First-principles data

When ordered Mg$_{0.5}$Cd$_{0.5}$Se$_{0.5}$S$_{0.5}$ in P3m1, #156 is calculated with Boltzmann equation in r²SCAN+rVV10, the share of the lattice thermal conductivity that is tunnelling between modes at 300 K by the Boltzmann equation in r2SCAN is 0.71 %, the ratio of the best direction's lattice thermal conductivity to the worst's at 300 K by the Boltzmann equation in r2SCAN is 1.45, the lattice thermal conductivity in r2SCAN with dispersion forces at 300 K in the worst direction is 7.00 W/(m K), the mean width of the phonons, as a share of their frequency, at 300 K by the Boltzmann equation in r2SCAN is 1.49 % and the mean lattice thermal conductivity at 300 K by the Boltzmann equation in r2SCAN is 9.04 W/(m K).

When the (001) surface of Ba11Cd8Bi14 in C2/m is calculated with DFT (r2SCAN), the surface energy is 0.5 J/m2.

When a (118)-oriented W$_3$Mo$_4$ surface in I4/mmm, #139 is calculated with DFT (r2SCAN), the work function is 4.0 eV.

When ZrIrGe in Pnma, #62 is calculated with DFT (r2SCAN), the density is 11.75 g/cm³, the energy above competing phases is -96 meV/atom, the cohesive energy is 6.52 eV/atom and the states at Fermi level is 0.58 per eV per atom.

When NaSi2P3 in Cmc21 is calculated with r²SCAN+rVV10, the volume is 21 Å³/atom.

When Tl2Ru2O7 in Fd-3m is calculated with DFT (r2SCAN), the calculated least direct gap is 0.13 eV.

When Ca$_3$Al$_2$O$_6$ in P1, #1 is calculated with a fit to the RPA's screening (on r²SCAN's bands), the inverse range of the screening is 1.34 Å⁻¹.

We ran r²SCANh, of the electrons alone, at long wavelengths on ScRhTe in F-43m and found that its birefringence is 0.000 and its refractive index is 3.689.